DFT results

With DFT-PBEsol, we obtain for K$_{2}$Te (potassium telluride) in Fm-3m (remark: without LO-TO splitting) a highest zone-center phonon of 111 cm-1.
Calculations on ZnInAlSe$_{3}$S in P1 with DFT-PBEsol yield a longitudinal speed of sound in a polycrystal of 3.820 km/s, a transverse speed of sound in a polycrystal of 2.168 km/s and an elastic Debye temperature of 247.4 K.
Calculations on IBrCl$_{2}$ in P-1 (under 8 GPa) with r2SCAN+D4 yield a volume of 24.2 Å³/atom.
With mBEEF, we obtain for Y2O2ClI in P4mm a volume of 22.6 Å³/atom.
Calculations on rhombohedral V$_{2}$O$_{3}$ (ε$_{biax}$ = +2% in the (11-20) plane) with DFT-r2SCAN yield a density of states within about 0.2 eV of the Fermi level of 0.427 states/eV per atom, a spin polarisation near the Fermi level of 100 % and a largest spin moment on one atom of 1.651 μB. Experimentally, unstrained V2O3 (R-3c) has an ordered moment of 1.2 μB (for V).
With DFT-r2SCAN, we obtain for HfZr2Ti6CN2 in Cm a formation energy of -0.93 eV/atom.
With DFT-PBEsol, we obtain for Al$_{3}$SbTe$_{2}$ in Immm (remark: without LO-TO splitting) a highest zone-center phonon of 225 cm-1.
Calculations on Cs3KPt2H4 in #115 (using the KRb3Pt2H4 cell parameters) with DFT-PBEsol (remark: without LO-TO splitting) yield a highest zone-center phonon of 2029 cm-1.
Calculations on AgCuAl2O4 in P-6m2 (-1% biaxial strain in the (0001) plane) with r2SCAN0 yield a theoretical band gap of 3.33 eV.
Calculations on Sr$_{6}$AsN in C2/m with DFT-PBEsol yield a bulk modulus of 20 GPa.
Calculations on the Fe-Zn compound Fe$_{3}$Zn in P-6m2 with DFT-PBEsol yield a density of states within about 0.2 eV of the Fermi level of 0.789 states/eV per atom, a mean Fermi velocity of 2.796 10⁵ m/s, a shear modulus (Hill average) of 140.1 GPa, a Young's modulus (Hill average) of 353.2 GPa, an elastic constant C11 of 468.3 GPa and an elastic constant C12 of 164.4 GPa.
With DFT-HSE06, we obtain for the Ba-Au compound BaAu$_{2}$ in P6/mmm a lowest optical phonon at the zone centre (negative if imaginary) of 48.51 cm⁻¹.
With r2SCAN+rVV10, we obtain for Sn$_{2}$PtS$_{3}$Se$_{3}$ in Cm ((001) plane strained biaxially by +2%, remaining dimensions unchanged) (remark: without LO-TO splitting) a highest zone-center phonon of 320 cm-1.
With MACE-MPA-0 (machine-learned potential), we obtain for KNa$_{2}$POS$_{3}$ in Cm ((001) plane strained biaxially by +4.5%, remaining dimensions unchanged) an energy relative to the unstrained cell of 12.85 meV/atom and a mean in-plane stress, positive in tension of 1.799 GPa.
With r2SCAN+SOC, we obtain for the Rh-Cd-Au-Zn compound Rh$_{2}$Cd$_{3}$AuZn$_{6}$ in I4mm a density of states within about 0.4 eV of the Fermi level of 0.294 states/eV per atom.
Calculations on Ta2NbWRu2 in Cmmm, No. 65 (at a pressure of 15 GPa) with MACE-MPA-0 (machine-learned potential) yield a lowest optical phonon at the zone centre (negative if imaginary) of 104.9 cm⁻¹.